Computed values

With r2SCAN+U, we obtain for Cu4MgGa2Al2O4(AsO4)4 (P1, #1) a N_2p(EF) of O in states/(eV·O atom) of 0.090.

Calculations on PbThV2O8 (I-4m2) with r2SCAN yield a cell volume per atom of 15.0 A^3/atom.